Computed values

We ran PBE0-D3(BJ) on the gas-phase reaction Si(SiMe3)Cl3 → SiCl3 + SiMe3 and found that its Si-Si distance to the leaving ligand in the reactant is 2.339 Å, its total Wiberg-Mayer bond order to the leaving ligand is 0.85, its relaxed force constant of the bond that breaks is 168 N/m, its Bader charge on the leaving ligand in the reactant is 0.60 e and its electronic dissociation energy to unrelaxed fragments is 345 kJ/mol.